Simulation summary

## K2HfSnS4 in P2/m
r2SCAN+rVV10 results
average electron effective mass: 0.66 mₑ

## C₆H₆N₁₀O₁₀ in #14
r2SCAN+rVV10 shifted to the HSE06 gap results
long-wavelength index of refraction: 1.90
ion-clamped dielectric constant: 3.59
index of refraction n for 589 nm light: 2.06
long-wavelength Δn: 0.318
Δn at 589 nm: 0.427
Abbe value: 5.0

## La₂NiRh₃As₄ in #115
r²SCAN results
V/N: 18.4 Å^3/atom

## Hf2RhIn in P4/mmm
r²SCAN results
compression modulus: 130 GPa

## Tl6CdF8 in R-3
r2SCAN shifted to the HSE06 gap results
optical absorption edge at 1 μm⁻¹ (direct transitions only): 4.11 eV
calculated E_onset − Eg: 0.01 eV
optical absorption edge at 10 μm⁻¹ (direct transitions only): 4.18 eV
α at 589 nm (direct transitions only): 0.00 per μm
ideal solar cell efficiency η (thickness L = 0.5 μm, direct absorption): 0.0 %

## RhPd₃Ge₄ in #6
r²SCAN results
L* value: 77
colour parameter a*: -1
CIE 1976 b* coordinate: 0.00
C*ab: 1

## CsNaCeSe₃ in #11
r2SCAN+rVV10 shifted to the HSE06 gap results
long-wavelength index of refraction: 2.32
ion-clamped dielectric constant: 5.39
index of refraction n for 589 nm light: 2.91
long-wavelength Δn: 0.239
Δn at 589 nm: 0.716
optical absorption edge at 1 μm⁻¹ (direct transitions only): 2.12 eV

## Ba₂Ir₃Al₉ in #15
r²SCAN results
V/N: 18.7 Å^3/atom

## Ca₃AgAu₆Ge₄ in #44
r²SCAN results
ε2 at 3 eV excluding the intraband (Drude) term: 15
ε2 at 5 eV excluding the intraband (Drude) term: 5.0

## Cs₂PoBr₂Cl₄ in #139
r2SCAN with spin–orbit coupling results
spin splitting ΔEVB: 0.00 meV
valence-band spin-splitting coefficient α: 0.00 eV Å
spin splitting of the conduction band: 0.00 meV
conduction-band spin-splitting coefficient α: 0.00 eV Å

## Ce₅Sn₃ in #193
r²SCAN results
formation enthalpy: -0.72 eV atom⁻¹

## MgGeF₆ in #225
r²SCAN results
Bader volume averaged over Mg sites: 4.5 Å^3
Bader volume averaged over Ge sites: 5.3 Å^3
Bader volume averaged over F sites: 15.0 Å^3

## Ba₂ScHO₃ in #107
HSE06 results
calculated smallest direct gap: 5.12 eV
calculated band-gap energy (incl. SOC): 4.99 eV

## CsNa₂Y₂(BO₃)(PO₄)₂ in #63
r²SCAN results
Bader volume averaged over Cs sites: 37.8 Å^3
Bader volume averaged over Na sites: 8.4 Å^3
Bader volume averaged over Y sites: 12.3 Å^3
Bader volume averaged over B sites: 1.6 Å^3
Bader volume averaged over P sites: 2.8 Å^3
Bader volume averaged over O sites: 17.1 Å^3

## Cu₄PtO₅ in #10
r²SCAN results
C46: -9.9 GPa

## La₅Si₃O in #193
r²SCAN results
ε2 at 3 eV excluding the intraband (Drude) term: 12
ε2 at 5 eV excluding the intraband (Drude) term: 8.7

## Y₄GaPS₂ in #10
r²SCAN results
shortest Y–P distance: 2.80 Å
shortest Y–S distance: 2.81 Å
shortest Y–Ga distance: 2.83 Å

## Mg₅In₂Ga in #139
r²SCAN results
Bader volume averaged over Mg sites: 9.8 Å^3
Bader volume averaged over In sites: 35.7 Å^3
Bader volume averaged over Ga sites: 51.5 Å^3

## La₂Ni₁₅Ag₂ in #166
r²SCAN results
Bader volume averaged over La sites: 19.0 Å^3
Bader volume averaged over Ni sites: 12.4 Å^3
Bader volume averaged over Ag sites: 14.9 Å^3

## PbAl₂(SeO₃)₄ in #1
r2SCAN with spin–orbit coupling results
spin splitting ΔEVB: 0.00 meV
spin splitting of the conduction band: 160 meV

## KHS₄ in #2
r2SCAN+rVV10 results
electron mass parallel to the a-axis: 0.28 mₑ
electron mass 15° off the c-axis: 9.2 mₑ
electron effective mass m* along a direction tilted 13° from the reciprocal axis b*: 18 mₑ

## Tl₂CrS₃ in #15
r2SCAN+rVV10 results
magnetic moment per atom: 0.00 μ_B/atom

## YBi(BO₃)₂ in #148
r²SCAN results
average electron effective mass: 1.10 mₑ

## KCmGeS₄ in #4
r2SCAN+rVV10 results
magnitude of the Cm spin magnetic moment with spin-orbit coupling: 6.56 Bohr magnetons

## Ti₂Ru₅SiB₂ in #127
r²SCAN results
V/N: 12.2 Å^3/atom

## Ti6VIr5 in Immm
r²SCAN results
shortest Ti–V distance: 2.64 Å
shortest Ti–Ir distance: 2.66 Å

## Li₂SrAg₂Sb₂ in #166
r²SCAN results
formation enthalpy: -0.68 eV atom⁻¹

## K₃Ag₂Zr₄F₂₃ in #14
r²SCAN results
magnetic moment per atom: 0.06 μ_B/atom

## Y₁₂In₃Al in #123
r²SCAN results
spontaneous magnetization: 0.17 T
Fermi-level spin polarization: 46 %

## Ca₃Au₄P₂ in #12
r²SCAN results
ε2 at 3 eV excluding the intraband (Drude) term: 11
ε2 at 5 eV excluding the intraband (Drude) term: 7.3

## TiNbMoZn in P4mm
r²SCAN results
density of states at the Fermi level: 0.86 per eV per atom

## BaAuTe₂ in #122
r2SCAN+rVV10 results
calculated band-gap energy (incl. SOC): 0.00 eV